Computed values

Calculations on Cu1 O1 Ti3 (Cmcm, #63) with r2SCAN yield a phonon-limited resistivity at 300 K along the most conductive direction (r2SCAN, with any spin-orbit correction) of 47.16 μΩ-cm.
With r2SCAN, we obtain for Al4 Ca1 Mg8 (I4/mmm, #139) a phonon-limited resistivity at 300 K along the most conductive direction (r2SCAN, with any spin-orbit correction) of 9.62 μΩ-cm.
Calculations on Sc2Zr3N4 (C2/m) (spin-orbit: if heavy) with r2SCAN yield a phonon-limited resistivity at 300 K along the most conductive direction (r2SCAN, with any spin-orbit correction) of 24.80 μΩ-cm, a r2SCAN electrical resistivity anisotropy ratio (max/min, including any SOC correction) of 1.76, a phonon contribution to the electrical resistivity at 77 K (Ziman formula) of 2.42 μΩ-cm, a temperature coefficient of the phonon-limited resistivity at 300 K (r2SCAN, with any spin-orbit correction) of 0.448 % per K, a τ_Drude (300 K, r2SCAN, SOC-corrected where applicable) of 8.9 fs and a bare plasma frequency from the r2SCAN functional, after any correction for spin-orbit effects of 4.25 eV.
Calculations on In1 N1 Ti2 (P6_3/mmc, #194) with r2SCAN yield a phonon-limited resistivity at 300 K along the most conductive direction (r2SCAN, with any spin-orbit correction) of 32.80 μΩ-cm.
With r2SCAN, we obtain for Mg2 Sc3 Tc1 (Cmmm, #65) a phonon-limited resistivity at 300 K along the most conductive direction (r2SCAN, with any spin-orbit correction) of 39.62 μΩ-cm.
With r2SCAN, we obtain for La3ZnO (Cmcm) (spin-orbit: if heavy) a phonon-limited resistivity at 300 K along the most conductive direction (r2SCAN, with any spin-orbit correction) of 94.38 μΩ-cm, a r2SCAN electrical resistivity anisotropy ratio (max/min, including any SOC correction) of 1.26, a phonon contribution to the electrical resistivity at 77 K (Ziman formula) of 23.20 μΩ-cm, a temperature coefficient of the phonon-limited resistivity at 300 K (r2SCAN, with any spin-orbit correction) of 0.345 % per K, a τ_Drude (300 K, r2SCAN, SOC-corrected where applicable) of 5.4 fs and a bare plasma frequency from the r2SCAN functional, after any correction for spin-orbit effects of 2.88 eV.
Calculations on In4 Ni1 Pr1 (Cmcm, #63) with r2SCAN yield a phonon-limited resistivity at 300 K along the most conductive direction (r2SCAN, with any spin-orbit correction) of 18.45 μΩ-cm.
With r2SCAN, we obtain for Er5Zr3N8 (R-3m) a phonon-limited resistivity at 300 K along the most conductive direction (r2SCAN, with any spin-orbit correction) of 14.60 μΩ-cm.
Calculations on As2 Sc3 Se1 (Immm, #71) with r2SCAN yield a phonon-limited resistivity at 300 K along the most conductive direction (r2SCAN, with any spin-orbit correction) of 16.39 μΩ-cm.
With r2SCAN, we obtain for In2 Li5 Mg1 (R-3m, #166) (spin-orbit: if heavy) a phonon-limited resistivity at 300 K along the most conductive direction (r2SCAN, with any spin-orbit correction) of 10.55 μΩ-cm, a r2SCAN electrical resistivity anisotropy ratio (max/min, including any SOC correction) of 1.15, a phonon contribution to the resistivity at 77 K from Ziman's formula with the r2SCAN functional and any spin-orbit coupling (SOC) correction of 1.75 μΩ-cm, a temperature coefficient of the phonon-limited resistivity at 300 K (r2SCAN, with any spin-orbit correction) of 0.375 % per K, an electron mean free time in the Drude model at 300 K of 10.5 fs and a ħω_p (r²SCAN) of 6.49 eV.
Calculations on Al1 Ca3 Ga3 (Imm2, #44) (spin-orbit: if heavy) with r2SCAN yield a phonon-limited resistivity at 300 K along the most conductive direction (r2SCAN, with any spin-orbit correction) of 29.79 μΩ-cm, a r2SCAN electrical resistivity anisotropy ratio (max/min, including any SOC correction) of 4.10, a phonon contribution to the electrical resistivity at 77 K (Ziman formula) of 11.34 μΩ-cm, a temperature coefficient of the phonon-limited resistivity at 300 K (r2SCAN, with any spin-orbit correction) of 0.347 % per K, a τ_Drude (300 K, r2SCAN, SOC-corrected where applicable) of 5.0 fs and a bare plasma frequency from the r2SCAN functional, after any correction for spin-orbit effects of 4.22 eV.
With r2SCAN, we obtain for ZnIn5S8 (F-43m) (spin-orbit: if heavy) a phonon-limited resistivity at 300 K along the most conductive direction (r2SCAN, with any spin-orbit correction) of 72.28 μΩ-cm, a r2SCAN electrical resistivity anisotropy ratio (max/min, including any SOC correction) of 1.00, a phonon contribution to the resistivity at 77 K from Ziman's formula with the r2SCAN functional and any spin-orbit coupling (SOC) correction of 10.99 μΩ-cm, a temperature coefficient of the phonon-limited resistivity at 300 K (r2SCAN, with any spin-orbit correction) of 0.371 % per K, a τ_Drude (300 K, r2SCAN, SOC-corrected where applicable) of 8.0 fs and a ħω_p (r²SCAN) of 2.91 eV.
With r2SCAN, we obtain for α-zirconium a phonon-limited resistivity at 300 K along the most conductive direction (r2SCAN, with any spin-orbit correction) of 37.97 μΩ-cm.
With r2SCAN, we obtain for Ca2 Ga1 Pd2 (C2/c, #15) a phonon-limited resistivity at 300 K along the most conductive direction (r2SCAN, with any spin-orbit correction) of 10.48 μΩ-cm.
With r2SCAN, we obtain for Ag12 Sr1 (I4/mmm, #139) a phonon-limited resistivity at 300 K along the most conductive direction (r2SCAN, with any spin-orbit correction) of 7.16 μΩ-cm.
Calculations on C2 Ga1 Zr4 (Cmcm, #63) with r2SCAN yield a phonon-limited resistivity at 300 K along the most conductive direction (r2SCAN, with any spin-orbit correction) of 24.32 μΩ-cm.
Calculations on FeB-type titanium monosilicide (Pnma, #62) with r2SCAN yield a phonon-limited resistivity at 300 K along the most conductive direction (r2SCAN, with any spin-orbit correction) of 20.27 μΩ-cm.
With r2SCAN, we obtain for Cu5 Ge1 (R32, #155) a phonon-limited resistivity at 300 K along the most conductive direction (r2SCAN, with any spin-orbit correction) of 8.46 μΩ-cm.
Calculations on Al3 Cu2 (P-3m1, #164) with r2SCAN yield a phonon-limited resistivity at 300 K along the most conductive direction (r2SCAN, with any spin-orbit correction) of 6.16 μΩ-cm.
Calculations on ordered Mg0.9375Cd0.0625 (P-6m2, #187) with r2SCAN yield a phonon-limited resistivity at 300 K along the most conductive direction (r2SCAN, with any spin-orbit correction) of 6.27 μΩ-cm.
With r2SCAN, we obtain for Al3 Ca1 Zn1 (I4mm, #107) a phonon-limited resistivity at 300 K along the most conductive direction (r2SCAN, with any spin-orbit correction) of 7.79 μΩ-cm.
Calculations on B1 N3 Zr4 (Pm-3m, #221) with r2SCAN yield a phonon-limited resistivity at 300 K along the most conductive direction (r2SCAN, with any spin-orbit correction) of 23.18 μΩ-cm.
Calculations on YZrNi2P2 (P-3m1) (spin-orbit: if heavy) with r2SCAN yield a phonon-limited resistivity at 300 K along the most conductive direction (r2SCAN, with any spin-orbit correction) of 21.08 μΩ-cm, a r2SCAN electrical resistivity anisotropy ratio (max/min, including any SOC correction) of 2.01, a phonon contribution to the resistivity at 77 K from Ziman's formula with the r2SCAN functional and any spin-orbit coupling (SOC) correction of 3.17 μΩ-cm, a temperature coefficient of the phonon-limited resistivity at 300 K (r2SCAN, with any spin-orbit correction) of 0.376 % per K, a τ_Drude (300 K, r2SCAN, SOC-corrected where applicable) of 12.7 fs and a bare plasma frequency from the r2SCAN functional, after any correction for spin-orbit effects of 3.89 eV.
With r2SCAN, we obtain for Ba2 Cu1 Ge1 Si2 (Imm2, #44) (spin-orbit: if heavy) a phonon-limited resistivity at 300 K along the most conductive direction (r2SCAN, with any spin-orbit correction) of 42.76 μΩ-cm, a r2SCAN electrical resistivity anisotropy ratio (max/min, including any SOC correction) of 8.15, a phonon contribution to the resistivity at 77 K from Ziman's formula with the r2SCAN functional and any spin-orbit coupling (SOC) correction of 16.84 μΩ-cm, a temperature coefficient of the phonon-limited resistivity at 300 K (r2SCAN, with any spin-orbit correction) of 0.355 % per K, a τ_Drude (300 K, r2SCAN, SOC-corrected where applicable) of 6.9 fs and a bare plasma frequency from the r2SCAN functional, after any correction for spin-orbit effects of 2.79 eV.